Computed values

shorted capacitor of wurtzite Al0.67Sc0.33N (0001) on Pt(111) and under Zr-ended ZrN(111), 8 cation planes thick, ordered alloy with zigzag chains of the rarer cation, fcc Pt and rock-salt ZrN strained to fit the film, abrupt single-domain model, polarized away from the top interface, at the interface that the polarization points toward by r2SCAN+rVV10 (remark: not checked against measurements) => surface density of contacts between the film's Al and the electrode's Pt 7.2 per nm², shortest distance from a film aluminum atom to an electrode platinum atom 2.51 Å, mean interfacial bond length between film Al and electrode Pt 2.53 Å, surface density of contacts between the film's Sc and the electrode's Pt 14.5 per nm², shortest distance from a film scandium atom to an electrode platinum atom 2.70 Å, mean interfacial bond length between film Sc and electrode Pt 3.11 Å